Sc2B2Se in R-3m, no. 166 by r²SCAN -> formation energy -1.1 eV per atom